Formula & Space group & System & Method & Remark & Algebraically smallest eigenvalue of P$_{ij}$, the elastic dipole tensor, in the +2 charge state with E$_{F}$ at the valence-band edge (positive if the crystal expands) [eV] & Intermediate principal double-force moment of the defect (elastic dipole, positive = expansive), charge +2, Fermi level at the top of the valence band [eV] & Largest principal value of the elastic dipole tensor in charge state +2 with the Fermi level at the VBM (positive for lattice expansion) [eV] \\
\hline
α-Al2O3 & R-3c & Hf on Al's site next to Si on Al's site, in its lowest form at each charge & DD-r2SCAN & the pair may not be bound; not checked against measurements & 8.3 & 11.3 & 23.7 \\